First-principles data

[LAK on r2SCAN geometries] amorphous multicomponent oxide with In, Ga and Zn cations in a mole ratio of 5:1:3, O atom (bonded to 3 In; 3.22 Å from the defect) at an O vacancy holding one H (charge +1; as H on metal; the missing O was bonded to 2 In and 2 Zn; nearest metals In at 1.9 Å, Zn at 2.0 Å, Zn at 2.4 Å, In at 2.6 Å and Ga at 3.5 Å) (remark: such values missed their lab check; a learned potential made the glass): ¹⁷O NMR quadrupolar coupling parameter C_Q = 4.54 MHz
[r2SCAN] amorphous multicomponent oxide with In, Ga and Zn cations in a mole ratio of 2:1:3, O atom (of a hydroxyl; neighbours Zn at 1.94 Å (which has 4 O), Zn at 2.08 Å (4 O), Zn at 2.26 Å (5 O); H at 0.996 Å; 1.0 Å from the defect) at interstitial H (charge -1; as a hydroxyl; nearest metals Zn at 2.3 Å, Zn at 2.3 Å, Zn at 2.5 Å, Zn at 2.6 Å and Zn at 2.8 Å) (remark: such values missed their lab check; a learned potential made the glass; metals trap two of the electrons, and in HSE06 such forms are almost never as stable as charge +1; includes a lasting rearrangement of the glass; the sign means little, as η is near 1): ¹⁷O NMR quadrupolar coupling parameter C_Q = 3.99 MHz, quadrupolar asymmetry parameter η_Q = 0.96